Computed values

We ran r²SCAN with HSE06 band edges on the Ba_Rb defect in In5RbS8 in C2/m, No. 12 (growth conditions giving the lowest defect formation energy) and found that its defect formation energy ΔH_D,q (q = +1, E_F = E_V) is -1.18 eV and its defect formation energy ΔH_D,q (q = 0, E_F = E_V) is 1.14 eV.
We ran hybrid DFT (HSE06) on the (111) surface of MnY2Se4 in Fd-3m, No. 227 (outermost layer half a plane of Y, subsurface Mn, from the bulk band edges) and found that its ionisation energy is 5.4 eV.
We ran r²SCAN+rVV10 on the (110) surface of Ti3Pb2O8 in C2/m, No. 12 (outermost layer O, subsurface O and Pb, from the bulk band edges) and found that its ionisation energy is 5.1 eV.
We ran DFT (r2SCAN) on a self-trapped electron in Hf3Y4O12 in P-1, No. 2 and found that its self-trapping energy E_ST is 0.70 eV, its depth of the level below the bottom of the conduction band is 2.11 eV and its distortion energy E_dist is 1.41 eV.
We ran r²SCAN with HSE06 band edges on the F_As defect in MgBaAsF in P4/nmm, No. 129 (remark: further charges may be stable) and found that its (+2/+1) level relative to the valence band maximum is 0.93 eV, its (+2/+1) level's depth below the conduction band minimum is 1.27 eV, its (+1/0) level relative to the valence band maximum is 1.47 eV and its (+1/0) level's depth below the conduction band minimum is 0.73 eV.
When the O_As defect in ordered Mg0.5Cd0.5SnAs2 in I-4, No. 82 (growth conditions giving the lowest defect formation energy) is calculated with r²SCAN+rVV10 with HSE06 band edges, the defect formation enthalpy with the Fermi energy at midgap is 3.04 eV.
When Ti on Zr's site in monoclinic ZrO2 in P21/c is calculated with PBE0 (remark: the host may rearrange around Ti_Zr(+2)), the (+2/+1) level relative to the valence band maximum is 0.61 eV.
When the (101) surface of LaRh2Si2 in I4/mmm (ending in Si over Rh) is calculated with DFT (r2SCAN), the electron work function is 4.7 eV.
When the (111) surface of CsCl-type GaIr in Pm-3m, No. 221 (outermost layer half a plane of Ir, subsurface Ga) is calculated with DFT (r2SCAN), the direction-averaged surface stress (tensile positive) is 3.6 N/m.
When the (001) surface of lanarkite (monobasic lead sulfate) (outermost layer O, subsurface S, from the bulk band edges) is calculated with hybrid DFT (HSE06), the CBM depth below vacuum is 3.6 eV.
When the (110) surface of In5Ti2 in P4/mbm, No. 127 (outermost layer TiIn2, subsurface 2 In) is calculated with DFT (r2SCAN), the electron work function is 4.2 eV.
We ran DFT (r2SCAN) on the (100) surface of rock-salt mercury selenide in Fm-3m, No. 225 (outermost layer HgSe, subsurface HgSe) and found that its outward relaxation of surface Se atoms relative to the slab center is 0.06 Å and its outward relaxation of surface Hg atoms relative to the slab center is -0.05 Å.